First-principles data

Crystal, Space group, Functional, Result
Ga2Al2BP5, R3m, PET-OMat-S (machine-learned potential), G_VRH 51.75 GPa; polycrystalline Young's modulus (Hill) 129.6 GPa; elastic constant C11 155.6 GPa; elastic constant C12 51.90 GPa; elastic constant C13 44.32 GPa; elastic constant C33 193.4 GPa
Ba₃STe₂, No. 164, PET-OMat-S (machine-learned potential), G_VRH 17.81 GPa; polycrystalline Young's modulus (Hill) 44.95 GPa; elastic constant C11 52.80 GPa; elastic constant C12 18.07 GPa; elastic constant C13 23.20 GPa; elastic constant C33 48.92 GPa
GeSi₂, No. 119, PET-OMAD-S (machine-learned potential), G_VRH 47.46 GPa; polycrystalline Young's modulus (Hill) 119.0 GPa; elastic constant C11 150.9 GPa; elastic constant C12 32.96 GPa; elastic constant C13 57.85 GPa; elastic constant C33 125.6 GPa
Pd₂AlIn₃ intermetallic, No. 224, PET-OMAD-S (machine-learned potential), G_VRH 24.32 GPa; polycrystalline Young's modulus (Hill) 67.06 GPa; max. Γ phonon freq. (computed cell) 206.7 cm^-1; formation energy referenced to the Fm3̄m phases of PdAl₂ and PdIn₂ 48.25 meV per atom; polycrystalline Poisson's ratio ν (Hill average) 0.379; polycrystalline P-wave velocity 3.965 km/s
SiGe, No. 187, r2SCAN meta-GGA, G_VRH 63.48 GPa; polycrystalline Young's modulus (Hill) 152.6 GPa; ΔE relative to the ZB phase 10.60 meV per atom; polycrystalline Poisson's ratio ν (Hill average) 0.202; empirical Vickers hardness estimate 9.586 GPa
V₂WIn intermetallic, No. 123, PET-OMat-S (machine-learned potential), G_VRH 73.44 GPa; polycrystalline Young's modulus (Hill) 190.3 GPa; elastic constant C11 239.4 GPa; elastic constant C12 106.6 GPa; elastic constant C13 127.2 GPa; elastic constant C33 199.5 GPa
Ta4CO, C2/m, SevenNet-0 (machine-learned potential), G_VRH 74.20 GPa; polycrystalline Young's modulus (Hill) 202.6 GPa; polycrystalline Poisson's ratio ν (Hill average) 0.365; polycrystalline P-wave velocity 4.847 km/s; transverse acoustic velocity vT in polycrystalline form 2.235 km/s; θD from elastic constants 311.0 K
SrZn₂O₃ (strontium zinc oxide), No. 71, SevenNet-0 (machine-learned potential), G_VRH 47.94 GPa; polycrystalline Young's modulus (Hill) 126.3 GPa; polycrystalline Poisson's ratio ν (Hill average) 0.317; polycrystalline P-wave velocity 5.568 km/s; transverse acoustic velocity vT in polycrystalline form 2.880 km/s; θD from elastic constants 410.8 K
RhPdAs (rhodium palladium arsenide), No. 129, PET-MAD-S 1.6 (machine-learned potential), G_VRH 32.23 GPa; polycrystalline Young's modulus (Hill) 90.49 GPa; elastic constant C11 203.0 GPa; elastic constant C12 146.7 GPa; elastic constant C13 107.4 GPa; elastic constant C33 288.9 GPa
ZnInAlS₄ (zinc indium aluminum sulfide), No. 82, PET-OMAD-S (machine-learned potential), G_VRH 25.06 GPa; polycrystalline Young's modulus (Hill) 62.67 GPa; elastic constant C11 61.24 GPa; elastic constant C12 36.64 GPa; elastic constant C13 29.39 GPa; elastic constant C33 63.41 GPa
Pd₃Cd₂ intermetallic, No. 139, PET-OMat-S (machine-learned potential), G_VRH 38.53 GPa; polycrystalline Young's modulus (Hill) 104.4 GPa; elastic constant C11 155.1 GPa; elastic constant C12 86.26 GPa; elastic constant C13 113.7 GPa; elastic constant C33 142.6 GPa
Hf₆VMoSi₄ (hafnium vanadium molybdenum silicide), No. 12, DFT (PBEsol), G_VRH 61.60 GPa; polycrystalline Young's modulus (Hill) 163.0 GPa; max. Γ phonon freq. (computed cell) 362.0 cm^-1; formation energy referenced to the Cmmm phases of Hf₃MoSi₂ and Hf₃VSi₂ 2.139 meV per atom; polycrystalline Poisson's ratio ν (Hill average) 0.323; polycrystalline P-wave velocity 4.655 km/s
YTlGeBr₆, No. 149, SevenNet-l3i5 (machine-learned potential), G_VRH 4.58 GPa; polycrystalline Young's modulus (Hill) 12.21 GPa; elastic constant C11 26.72 GPa; elastic constant C12 15.72 GPa; elastic constant C13 8.95 GPa; elastic constant C33 9.83 GPa
PbSi3O8, P2/m, DFT (PBEsol), G_VRH 133.3 GPa; polycrystalline Young's modulus (Hill) 335.9 GPa; polycrystalline Poisson's ratio ν (Hill average) 0.260; polycrystalline P-wave velocity 8.091 km/s; transverse acoustic velocity vT in polycrystalline form 4.608 km/s
TlCu3O2, P-3m1, MACE-MPA-0 (machine-learned potential), G_VRH 8.30 GPa; polycrystalline Young's modulus (Hill) 22.36 GPa; elastic constant C11 46.07 GPa; elastic constant C12 29.40 GPa; elastic constant C13 16.07 GPa; elastic constant C33 24.12 GPa
half-Heusler ZrIrAs, F-43m, DFT (PBEsol), G_VRH 65.93 GPa; polycrystalline Young's modulus (Hill) 175.5 GPa; elastic constant C11 246.0 GPa; elastic constant C12 136.7 GPa; elastic constant C44 74.73 GPa